{"formula": "Bi3ScSe6(10-1) surface", "sg": "P2_1/m", "case": "terminated by Bi (out of BiSe) over Se (out of BiSe) and Se", "xc": "r2SCAN+rVV10", "unoccupied surface-state depth (Ec − Ess) [eV]": 0.24, "tensile surface stress τ averaged over in-plane directions [N/m]": 0.9}
{"formula": "ScTaO4", "sg": "Pnc2", "case": "F-on-O substitution (FO), 4c (0.19, 0.21, 0.29)", "xc": "r2SCAN with HSE06 band edges", "remark": "further charges may be stable", "unpaired-electron count n_unp at a net charge of +1": 0.00, "unpaired-electron count n_unp at a net charge of 0": 1}